Simulation summary

DFT-PBEsol gives Ti<sub>4</sub>SiGe<sub>3</sub> (Pmm2) a formation enthalpy of -0.45 eV/atom. DFT-PBE predicts that NbN (Fm-3m) has a formation enthalpy of -0.99 eV/atom. In the lab, NbN (phase not stated) shows a formation enthalpy of -236.4 kJ/mol (298.15 K). PW91 gives D019 WCo<sub>3</sub> (P6<sub>3</sub>/mmc) (remark: doubtful: it includes the strain energy of another functional's geometry) a formation enthalpy of -0.06 eV/atom. TPSS gives Pt2GeSi (Pmn21) (remark: doubtful: it includes the strain energy of another functional's geometry) a formation enthalpy of -0.55 eV/atom. DFT-r2SCAN gives GaB2N2P (P3m1) a formation enthalpy of -0.47 eV/atom. PBE+U predicts that NiAl<sub>3</sub>O<sub>6</sub> (Pc) has a formation enthalpy of -2.79 eV/atom. DFT-PBEsol gives GeSnO4 (P63mc) a formation enthalpy of -1.37 eV/atom. DFT (LDA) predicts that HfAg<sub>3</sub>C (Pm-3m) has a formation enthalpy of 0.88 eV/atom.